Calculated properties

Q: What does HSE06 ΔSCF on r2SCAN+rVV10 geometries give for a Si atom (in Cl3Si2; bonded to 3 Cl and Si) of the adsorbed product of the step O-H* + (O)2Si(SiCl3)Cl* → (O)3Si(SiCl3)* + HCl (earlier: Si2Cl6 binds at O-H and loses Cl as HCl, then the grafted group loses Cl as HCl to another O-H; SiCl3 = trichlorosilyl) on amorphous SiO2 with 4.1 OH per nm² (coverage 0.69 per nm²) (remark: not checked against measurements; one small patch, and a learned potential made the glass; the surface is metastable, as it has a lower form; the product may have lower forms)?
A: The core-level Si 2p3/2 binding-energy shift (relative to Si bonded to 3 Cl and Si in gaseous Si2Cl6) is -0.61 eV.